DFT results

Calculations on tetragonal Ga2Rh4VMg (P4/mmm, No. 123) with PBEsol+DMFT yield a maximum dynamically screened moment of a d shell in the paramagnetic state of 0.737 Bohr magnetons, a highest instantaneous on-site magnetic moment of the d electrons of 1.873 Bohr magnetons and a QP mass enhancement of 1.427.
Calculations on VCo4Ga3 (P4/mmm) with PBEsol+DMFT yield a maximum dynamically screened moment of a d shell in the paramagnetic state of 0.431 Bohr magnetons, a highest instantaneous on-site magnetic moment of the d electrons of 1.878 Bohr magnetons and a QP mass enhancement of 1.625.
Calculations on L12 Ni3Ge with PBEsol+DMFT yield a maximum dynamically screened moment of a d shell in the paramagnetic state of 0.085 Bohr magnetons, a highest instantaneous on-site magnetic moment of the d electrons of 1.005 Bohr magnetons and a QP mass enhancement of 1.554.
With PBEsol+DMFT, we obtain for Mg2IrCuO6 (R3) a maximum dynamically screened moment of a d shell in the paramagnetic state of 0.008 Bohr magnetons, a highest instantaneous on-site magnetic moment of the d electrons of 0.295 Bohr magnetons and a QP mass enhancement of 1.000.
With PBEsol+DMFT, we obtain for monoclinic NbCa2N3 (C2/c, No. 15) ((010) in-plane biaxial strain of -2%) a maximum dynamically screened moment of a d shell in the paramagnetic state of 0.000 Bohr magnetons and a highest instantaneous on-site magnetic moment of the d electrons of 1.577 Bohr magnetons.
Calculations on cubic ZnCu6O8 (Fm-3m, No. 225) with PBEsol+DMFT yield a maximum dynamically screened moment of a d shell in the paramagnetic state of 0.380 Bohr magnetons, a highest instantaneous on-site magnetic moment of the d electrons of 0.881 Bohr magnetons and a QP mass enhancement of 2.873.
Calculations on tetragonal Mo4Ta3Hf (P4/mmm, No. 123) with PBEsol+DMFT yield a maximum dynamically screened moment of a d shell in the paramagnetic state of 0.123 Bohr magnetons, a highest instantaneous on-site magnetic moment of the d electrons of 1.744 Bohr magnetons and a QP mass enhancement of 1.084.
With PBEsol+DMFT, we obtain for C15b Ni4MgCa a maximum dynamically screened moment of a d shell in the paramagnetic state of 0.139 Bohr magnetons, a highest instantaneous on-site magnetic moment of the d electrons of 0.962 Bohr magnetons and a QP mass enhancement of 1.633.
With PBEsol+DMFT, we obtain for tetragonal InRh6Ir (P4/mmm, No. 123) ([001] axis strained uniaxially by +3%) a maximum dynamically screened moment of a d shell in the paramagnetic state of 0.116 Bohr magnetons, a highest instantaneous on-site magnetic moment of the d electrons of 1.316 Bohr magnetons and a QP mass enhancement of 1.177.
With PBEsol+DMFT, we obtain for tetragonal Cu2PtMn (P4/mmm, No. 123) (under an applied pressure of 7.5 GPa) a maximum dynamically screened moment of a d shell in the paramagnetic state of 3.760 Bohr magnetons and a highest instantaneous on-site magnetic moment of the d electrons of 3.870 Bohr magnetons.
With PBEsol+DMFT, we obtain for Rh2CoSb (I4/mmm) a maximum dynamically screened moment of a d shell in the paramagnetic state of 1.406 Bohr magnetons, a highest instantaneous on-site magnetic moment of the d electrons of 1.781 Bohr magnetons and a QP mass enhancement of 3.409.
With PBEsol+DMFT, we obtain for tetragonal Zn2Rh4HfSi (P4/mmm, No. 123) a maximum dynamically screened moment of a d shell in the paramagnetic state of 0.030 Bohr magnetons, a highest instantaneous on-site magnetic moment of the d electrons of 1.137 Bohr magnetons and a QP mass enhancement of 1.061.